Calculated properties

At the vdW-DF2 level, WMoSSe3 (P21/m) (at a pressure of 0.5 GPa) shows an electron effective mass m* of 0.78 m_e.
At the r²SCAN level, SO2 (Aea2) shows an electron effective mass m* of 2.98 m_e.
At the GGA-PBEsol level, Pb2ZnS2Se (Cmc21) shows an electron effective mass m* of 0.37 m_e.
At the rev-vdW-DF2 level, WTe2 (P-6m2) (under biaxial strain of -0.5% in the (0001) plane) shows an electron effective mass m* of 0.45 m_e.